DFT results

α-Al2O3, B_Al center | r²SCAN with HSE06 band edges | most positive thermodynamically stable charge state 1 e | lower limit of the stable charge states -2 e
hexagonal BN, P_B center | HSE06 | most positive thermodynamically stable charge state 2 e | lower limit of the stable charge states 0.00 e
2H-WSe2, Li_W center | r²SCAN+rVV10 with HSE06 band edges (remark: a lower state may be missing) | most positive thermodynamically stable charge state 0.00 e
ordered In0.75Al0.25As (space group P-43m), Cu_Al center, ordered phase of the alloy | HSE06 (remark: this method missed its lab check) | most positive thermodynamically stable charge state 0.00 e | lower limit of the stable charge states -2 e
4H-SiC, W_Si center, lattice site of multiplicity 2 and Wyckoff letter a, bonded to 4 C, bond lengths averaging 1.88 Å | HSE06 | most positive thermodynamically stable charge state 2 e
YAG (Y3Al5O12) (space group Ia-3d), Ru_i center | HSE06 (remark: a lower state may be missing; a further charge may be stable; this method missed its lab check) | most positive thermodynamically stable charge state 5 e | lower limit of the stable charge states 0.00 e
interstitial Co inside the layer in free-standing monolayer 1T-SnS2 | HSE06 (remark: a further charge may be stable) | maximum stable defect charge q_max 2 e | lower limit of the stable charge-state range 0.00 e
wurtzite AlN (space group P6_3mc), C_Al center | r²SCAN with HSE06 band edges (remark: this method missed its lab check) | most positive thermodynamically stable charge state 1 e | lower limit of the stable charge states -1 e
diamond cubic Si, B_Si center | r²SCAN with HSE06 band edges (remark: this method missed its lab check) | most positive thermodynamically stable charge state 0.00 e | lower limit of the stable charge states -1 e
tetragonal BaTiO3, La_Ti center | HSE06 (remark: the perfect host is probably unstable at 0 K; a further charge may be stable; not checked against measurements) | most positive thermodynamically stable charge state 0.00 e | lower limit of the stable charge states -1 e
wurtzite BeO, Zn_Be center | DD-RSH-CAM (remark: a charge may not be stable) | most positive thermodynamically stable charge state 2 e
B3 AlAs, Si_As center | HSE06 (remark: a further charge may be stable; not checked against measurements) | most positive thermodynamically stable charge state 0.00 e | lower limit of the stable charge states -1 e
cubic ZnTe, O_i center | DD-RSH-CAM (remark: a further charge may be stable; a lower state may be missing; this method missed its lab check) | most positive thermodynamically stable charge state 0.00 e | lower limit of the stable charge states -2 e
α-As2Se3, N_i center | r²SCAN+rVV10 with HSE06 band edges (remark: a further charge may be stable; a lower state may be missing) | most positive thermodynamically stable charge state 0.00 e | lower limit of the stable charge states -1 e
cassiterite (SnO2), Co_i center | r²SCAN with HSE06 band edges (remark: a lower state may be missing; a further charge may be stable) | most positive thermodynamically stable charge state 3 e | lower limit of the stable charge states 1 e
zinc-blende Ge0.5Si0.5 (space group F-43m), In_Ge center | HSE06 (remark: a further charge may be stable; not checked against measurements) | most positive thermodynamically stable charge state 0.00 e | lower limit of the stable charge states -1 e
wurtzite InN (space group P6_3mc), Ge_In center | r²SCAN with HSE06 band edges (remark: a further charge may be stable; this method missed its lab check) | most positive thermodynamically stable charge state 1 e | lower limit of the stable charge states 0.00 e
α-SnO (space group P4/nmm), interstitial Ag | DD-RSH-CAM (remark: a lower state may be missing; this method missed its lab check) | most positive thermodynamically stable charge state 1 e | lower limit of the stable charge states 0.00 e
alpha-GeTe, K_Ge center | HSE06 (remark: this method missed its lab check) | most positive thermodynamically stable charge state 0.00 e | lower limit of the stable charge states -1 e
rutile GeO2, Li_i center | r²SCAN with HSE06 band edges (remark: a lower state may be missing) | most positive thermodynamically stable charge state 1 e | lower limit of the stable charge states 0.00 e
ordered Hf0.5Zr0.5O2 (space group P-1), Ga_Zr center, ordered phase of the alloy | r²SCAN with HSE06 band edges (remark: this method missed its lab check) | most positive thermodynamically stable charge state 1 e
α-Ge, Al_i center | r²SCAN with HSE06 band edges (remark: a lower state may be missing; this method missed its lab check) | most positive thermodynamically stable charge state 1 e | lower limit of the stable charge states 0.00 e
zinc-blende AlSb, F_Sb center | HSE06 | most positive thermodynamically stable charge state 2 e | lower limit of the stable charge states -2 e
cubic GaP, Ru_Ga center | r²SCAN with HSE06 band edges | most positive thermodynamically stable charge state 1 e